Calculated properties

| compound | system | method | remark | log10 of the rate constant of crossing the barrier in s⁻¹ (from the adsorbed state, 400 °C) |
|---|---|---|---|---|
| α-cristobalite SiO2(101) with a single-silanol density of 4.9 nm⁻² | reaction O-GaEt(OH)* + H2O → O-Ga(OH)2* + C2H6 (co-reactant's ligand exchange; following O-H* + GaEt3 → O-GaEt2* + C2H6 and then O-GaEt2* + H2O → O-GaEt(OH)* + C2H6; the grafted Ga is bonded to one O and one OH of the surface), 1.63 nm² cell | transition-state theory on rev-vdW-DF2//r²SCAN+rVV10 | r2SCAN+rVV10 missed its lab check on barriers; a higher saddle may lie on the way | 1.0 |